CrWO₅ [P4/n] was studied in r2SCAN+U, where its total magnetic moment per atom equals 0.0 μB/atom.
Within r²SCAN, sulvanite Cu3VS4 [P-43m] is found to have a total magnetic moment per atom of 0.0 μB/atom.
ordered Ta₀.₅Nb₀.₅N [P-6] was studied in r²SCAN, where its total magnetic moment per atom equals 0.0 μB/atom.
Within PBEsol, Cs₂Rb₄O [I4₁/acd] is found to have a total magnetic moment per atom of 0.0 μB/atom.
Ac₂InN₃ [Pnma] was studied in r²SCAN, where its total magnetic moment per atom equals 0.0 μB/atom.
Within r²SCAN, Ba₄GaAl₅WO₁₆ [I-4m2] is found to have a total magnetic moment per atom of 0.0 μB/atom.
GaGe₂Si₄As [R3m] was studied in r²SCAN, where its total magnetic moment per atom equals 0.0 μB/atom.
PaPo₂Te₃ [Cmcm] was studied in vdW-DF-cx, where its total magnetic moment per atom equals 0.0 μB/atom.
Within r²SCAN, YMg(CN₂)N [R3m] is found to have a total magnetic moment per atom of 0.0 μB/atom.
LiPd₂Al₄ [R-3m] was studied in PBEsol, where its total magnetic moment per atom equals 0.0 μB/atom.
Within r²SCAN, Bi3SbAs2 [P3m1] is found to have a total magnetic moment per atom of 0.0 μB/atom.
CaY6Bi2MgSe6 [Fm-3m] was studied in r2SCAN+rVV10, where its total magnetic moment per atom equals 0.0 μB/atom.
Within r²SCAN, TiPtSi [F-43m] is found to have a total magnetic moment per atom of 0.0 μB/atom.
Within r2SCAN+rVV10, NdScTe₆ [Pm] (remark: 4f moments left out) is found to have a total magnetic moment per atom of 0.0 μB/atom.
Zn₈(NH₂)₈ClF₇ [P1] was studied in r²SCAN, where its total magnetic moment per atom equals 0.0 μB/atom.
K₄CdBi₂ [R-3m] was studied in r²SCAN, where its total magnetic moment per atom equals 0.0 μB/atom.
ordered Na₀.₅Li₀.₅MoO₂ [C2/m] was studied in r2SCAN+U, where its total magnetic moment per atom equals 0.0 μB/atom.
Within r²SCAN, Ba₄SrO₄ [I4mm] is found to have a total magnetic moment per atom of 0.0 μB/atom.
Within HSE06+D3, BONH₂ [P2₁/m] is found to have a total magnetic moment per atom of 0.0 μB/atom.
Within r²SCAN, YTc2 [Fd-3m] is found to have a total magnetic moment per atom of 0.0 μB/atom.
Tl₂Si₂O₅ [P6₃/mmc] was studied in HSE06, where its total magnetic moment per atom equals 0.0 μB/atom.
Ca₆Ti₃Ta₅N₁₄ [P2/m] was studied in r²SCAN, where its total magnetic moment per atom equals 0.0 μB/atom.
Ac₅Sn₃O [P6₃/mcm] was studied in r2SCAN+rVV10, where its total magnetic moment per atom equals 0.0 μB/atom.
Within r²SCAN, Lu₅YN₄ [P-3m1] (remark: the magnetic order is undecided) is found to have a total magnetic moment per atom of 0.1 μB/atom.